1. Co₃Pt₂Mn (No. 12), -0.75% uniaxial strain parallel to [010]: PBEsol+DMFT largest lasting moment of a d shell in the paramagnet 3.217 μB, largest instantaneous moment of a d shell 3.474 μB
2. Mn₂LaBaS₅ (No. 123), (001) in-plane biaxial strain of +1.5%: PBEsol+DMFT largest lasting moment of a d shell in the paramagnet 3.912 μB, largest instantaneous moment of a d shell 4.032 μB
3. BiInAu₃Ni (No. 156): PBEsol+DMFT largest lasting moment of a d shell in the paramagnet 0.085 μB, largest instantaneous moment of a d shell 0.949 μB, mass enhancement of the quasiparticles 1.199
4. MoSi₃C₄ (No. 25), Pmm2 ordering: PBEsol+DMFT largest lasting moment of a d shell in the paramagnet 0.394 μB, largest instantaneous moment of a d shell 1.800 μB, mass enhancement of the quasiparticles 1.311